Calculated properties

r²SCAN predicts that Sr6Au5 (space group Immm) has a mean net atomic charge of Sr from Bader analysis of 1.31 e and a mean net atomic charge of Au from Bader analysis of -1.57 e. r²SCAN gives the Sr-Mg-Pd-Zn compound Sr₂MgPd₃Zn₄ (space group P-4m2) a mean net atomic charge of Sr from Bader analysis of 1.38 e, a mean net atomic charge of Mg from Bader analysis of 1.41 e, a mean net atomic charge of Pd from Bader analysis of -1.09 e and a mean net atomic charge of Zn from Bader analysis of -0.22 e. r²SCAN gives the Y-Mg-Ni compound Y₆MgNi₂ (space group Immm) a mean net atomic charge of Y from Bader analysis of 0.95 e, a mean net atomic charge of Mg from Bader analysis of -1.39 e and a mean net atomic charge of Ni from Bader analysis of -2.16 e. r²SCAN+U+rVV10 gives calcium copper chloride (CaCuCl₄) (space group P2₁/c) a mean net atomic charge of Ca from Bader analysis of 1.61 e, a mean net atomic charge of Cu from Bader analysis of 1.04 e and a mean net atomic charge of Cl from Bader analysis of -0.66 e. r²SCAN+rVV10 predicts that C₂₀H₁₄N₆PdS₄ (space group P-1) has a mean net atomic charge of Pd from Bader analysis of 0.36 e, a mean net atomic charge of C from Bader analysis of 0.31 e, a mean net atomic charge of N from Bader analysis of -1.30 e, a mean net atomic charge of H from Bader analysis of 0.12 e and a mean net atomic charge of S from Bader analysis of -0.09 e. r²SCAN+rVV10 gives CrSbS3 (space group P21/m) a mean net atomic charge of Cr from Bader analysis of 1.38 e, a mean net atomic charge of Sb from Bader analysis of 1.26 e and a mean net atomic charge of S from Bader analysis of -0.88 e. r²SCAN predicts that rubidium tin fluoride (RbSnF₅) (space group C2/c) has a mean net atomic charge of Rb from Bader analysis of 0.94 e, a mean net atomic charge of Sn from Bader analysis of 2.84 e and a mean net atomic charge of F from Bader analysis of -0.76 e. r²SCAN predicts that the Nb-W-Ga compound Nb₁₄WGa (space group P4/mmm) has a mean net atomic charge of Nb from Bader analysis of 0.13 e, a mean net atomic charge of W from Bader analysis of -0.94 e and a mean net atomic charge of Ga from Bader analysis of -0.88 e. r²SCAN predicts that the V-Ir-Zn compound VIr₂Zn (space group P4/mmm) has a mean net atomic charge of V from Bader analysis of 1.33 e, a mean net atomic charge of Ir from Bader analysis of -0.93 e and a mean net atomic charge of Zn from Bader analysis of 0.53 e. r²SCAN+U gives VSi₂O₆ (space group Pbca) a mean net atomic charge of V from Bader analysis of 2.29 e, a mean net atomic charge of Si from Bader analysis of 3.35 e and a mean net atomic charge of O from Bader analysis of -1.50 e. r²SCAN gives the U-Rh-In compound U₂RhIn₈ (space group P4/mmm) a mean net atomic charge of U from Bader analysis of 1.16 e, a mean net atomic charge of Rh from Bader analysis of -0.98 e and a mean net atomic charge of In from Bader analysis of -0.17 e. r²SCAN gives the Li-Ni-Al compound LiNi₄Al₃ (space group P4/mmm) a mean net atomic charge of Li from Bader analysis of 0.83 e, a mean net atomic charge of Ni from Bader analysis of -1.63 e and a mean net atomic charge of Al from Bader analysis of 1.89 e. r²SCAN+U+rVV10 predicts that Cu2PuCl8 (space group P-1) has a mean net atomic charge of Cu from Bader analysis of 1.01 e, a mean net atomic charge of Pu from Bader analysis of 2.26 e and a mean net atomic charge of Cl from Bader analysis of -0.54 e. r²SCAN predicts that the Rh-Pt-Zn compound RhPtZn₆ (space group Fmmm) has a mean net atomic charge of Rh from Bader analysis of -0.58 e, a mean net atomic charge of Pt from Bader analysis of -0.95 e and a mean net atomic charge of Zn from Bader analysis of 0.26 e. r²SCAN predicts that hexagonal Laves phase Be₂Mo has a mean net atomic charge of Mo from Bader analysis of -0.57 e. r²SCAN+rVV10 predicts that Cd₃Se₂S (space group Cc) has a mean net atomic charge of Cd from Bader analysis of 0.85 e, a mean net atomic charge of Se from Bader analysis of -0.82 e and a mean net atomic charge of S from Bader analysis of -0.93 e. r²SCAN gives the Ba-Ag-Al compound Ba₂Ag₅Al₃ (space group Ibam) a mean net atomic charge of Ba from Bader analysis of 1.26 e, a mean net atomic charge of Ag from Bader analysis of -0.94 e and a mean net atomic charge of Al from Bader analysis of 0.73 e. r²SCAN+rVV10 gives bismuth gold sulfide (BiAuS₂) (space group R-3m) a mean net atomic charge of Bi from Bader analysis of 1.41 e, a mean net atomic charge of Au from Bader analysis of 0.17 e and a mean net atomic charge of S from Bader analysis of -0.79 e. r²SCAN predicts that Tb2AlGe3 (space group Pnma) has a mean net atomic charge of Tb from Bader analysis of 1.50 e, a mean net atomic charge of Al from Bader analysis of 1.51 e and a mean net atomic charge of Ge from Bader analysis of -1.50 e. r²SCAN predicts that K2MgU3O11 (space group R-3c) has a mean net atomic charge of K from Bader analysis of 0.87 e, a mean net atomic charge of Mg from Bader analysis of 1.78 e, a mean net atomic charge of U from Bader analysis of 3.01 e and a mean net atomic charge of O from Bader analysis of -1.14 e. r²SCAN+U predicts that tetragonal NiPr₂O₄ (space group I4/mmm) has a mean net atomic charge of Pr from Bader analysis of 2.17 e, a mean net atomic charge of Ni from Bader analysis of 1.26 e and a mean net atomic charge of O from Bader analysis of -1.40 e. r²SCAN gives NiRu2Al3 (space group Cmmm) a mean net atomic charge of Ni from Bader analysis of -1.13 e, a mean net atomic charge of Ru from Bader analysis of -2.49 e and a mean net atomic charge of Al from Bader analysis of 2.03 e. r²SCAN+rVV10 gives calcium manganese sulfide (CaMn₈S₁₆) (space group P-3m1) a mean net atomic charge of Ca from Bader analysis of 1.53 e, a mean net atomic charge of Mn from Bader analysis of 1.35 e and a mean net atomic charge of S from Bader analysis of -0.77 e. r²SCAN gives lanthanum platinum tin germanide (La₂Pt₄Sn₃Ge) (space group P-4m2) a mean net atomic charge of La from Bader analysis of 1.65 e, a mean net atomic charge of Pt from Bader analysis of -1.26 e, a mean net atomic charge of Sn from Bader analysis of 0.53 e and a mean net atomic charge of Ge from Bader analysis of 0.17 e. r²SCAN predicts that the La-Zr-Pd-Al compound LaZrPd₄Al₂ (space group P-6m2) has a mean net atomic charge of La from Bader analysis of 1.53 e, a mean net atomic charge of Zr from Bader analysis of 1.73 e, a mean net atomic charge of Pd from Bader analysis of -1.54 e and a mean net atomic charge of Al from Bader analysis of 1.45 e. r²SCAN gives barium ruthenium nitride (Ba₂RuN₃) (space group Cmce) a mean net atomic charge of Ba from Bader analysis of 1.38 e, a mean net atomic charge of Ru from Bader analysis of 1.27 e and a mean net atomic charge of N from Bader analysis of -1.34 e. r²SCAN predicts that Mg2Ag8Sn (space group C2/m) has a mean net atomic charge of Mg from Bader analysis of 1.55 e, a mean net atomic charge of Ag from Bader analysis of -0.42 e and a mean net atomic charge of Sn from Bader analysis of 0.28 e. r²SCAN gives strontium gold phosphide (Sr₂Au₃P) (space group Pmm2) a mean net atomic charge of Sr from Bader analysis of 1.48 e, a mean net atomic charge of Au from Bader analysis of -0.74 e and a mean net atomic charge of P from Bader analysis of -0.73 e. r²SCAN predicts that Y3PdAl3Ge2 (space group P-62m) has a mean net atomic charge of Y from Bader analysis of 1.58 e, a mean net atomic charge of Pd from Bader analysis of -2.88 e, a mean net atomic charge of Al from Bader analysis of 0.86 e and a mean net atomic charge of Ge from Bader analysis of -2.22 e. r²SCAN+rVV10 predicts that MnCu₂SiTe₄ (space group I-42m) has a mean net atomic charge of Cu from Bader analysis of 0.20 e, a mean net atomic charge of Mn from Bader analysis of 0.95 e, a mean net atomic charge of Si from Bader analysis of 0.80 e and a mean net atomic charge of Te from Bader analysis of -0.54 e. r²SCAN predicts that the Mg-Ir compound MgIr (space group Cmmm) has a mean net atomic charge of Mg from Bader analysis of 1.61 e and a mean net atomic charge of Ir from Bader analysis of -1.61 e. r²SCAN gives the Ba-Ni-In compound BaNiIn (space group C2/m) a mean net atomic charge of Ba from Bader analysis of 1.16 e, a mean net atomic charge of Ni from Bader analysis of -0.64 e and a mean net atomic charge of In from Bader analysis of -0.52 e.